| Formula | Space group | Case | Method | Remark | Result |
|---|---|---|---|---|---|
| ordered Hf<sub>1.5</sub>Ti<sub>0.5</sub>Au<sub>3</sub> | Amm2 | - | LDA | - | DOS within ~0.2 eV of E<sub>F</sub> 0.861 states/eV per atom; largest single-site spin moment (m<sub>max</sub>) 0.000 Bohr magnetons |
| CuZr<sub>2</sub>As<sub>2</sub> | P6<sub>3</sub>/mmc | - | PET-OMat-S (machine-learned potential) | - | bulk elastic modulus 120 GPa |
| α-CF<sub>4</sub> | - | pressure: 1.5 GPa | HSE06+BSE | - | E<sub>b</sub> (lowest direct exciton) 3.386 eV; lowest bright exciton energy 9.838 eV; BSE refractive index at 589 nm 1.372 |
| ordered W<sub>0.5</sub>Mo<sub>2.5</sub>Al | P-4m2 | - | r2SCAN | - | volume per atom 15.2 A^3/atom |
| C<sub>3</sub>H<sub>12</sub>AlN | R3m | pressure: 3 GPa | DD-RSH-CAM | - | calculated minimum direct band gap 8.863 eV |
| BiAlRbH | P3m1 | - | PBEsol | doubtful | mean high-frequency relative permittivity 11.32; long-wavelength index of refraction (isotropic average) 3.365 |
| Ni<sub>7</sub>Mo<sub>6</sub> | R-3m | +2% strain applied along the [1-100] axis | PBEsol+DMFT | - | largest paramagnetic-state d-shell local moment at long times 0.185 Bohr magnetons; maximum instantaneous local moment of a d shell 1.804 Bohr magnetons; quasiparticle mass enhancement factor m*/m<sub>b</sub> 1.357 |
| Sn<sub>4</sub>PdNiRu<sub>2</sub>Ta<sub>4</sub> | I-4 | - | MACE-MPA-0 (machine-learned potential) | - | formation energy from the elements -0.14 eV/atom |
| Cs<sub>2</sub>H<sub>2</sub>Te | C2/c | (010)-plane biaxial strain: -1% | r2SCAN+rVV10 | - | average electron effective mass 0.56 m0 |
| ordered MgS<sub>0.2</sub>Se<sub>0.2</sub>Te<sub>0.6</sub> | R3m | - | r2SCAN | - | average electron effective mass 0.24 m0 |
| BiIrTe | Pmn2<sub>1</sub> | - | HSE06 | doubtful: it includes the strain energy of another functional's geometry | formation energy from the elements -0.41 eV/atom |
| Pt<sub>2</sub>Sn<sub>3</sub>Se<sub>10</sub> | P-3m1 | (0001)-plane biaxial strain: -2% | HSE06+D3(BJ) | - | calculated minimum direct band gap 1.495 eV |
| Ni<sub>2</sub>Mn | P2<sub>1</sub>/m | -1.5% strain applied along the [100] axis | r2SCAN | - | strain energy E<sub>s</sub> 1.209 meV per atom; σ (uniaxial, tension positive) -2.820 GPa |
| Al<sub>2</sub>CuNiIr<sub>2</sub> | P4mm | -3.6% strain applied along the [110] axis | LDA | - | calculated E<sub>gap</sub> 0.00 eV |
| Ba4AgYO6 | Cmcm | at 20 GPa | HSE06 | - | calculated minimum direct band gap 2.423 eV |
| RuPt<sub>9</sub>Mg<sub>2</sub> | P4/mmm | - | r2SCAN | - | formation energy from the elements -0.40 eV/atom |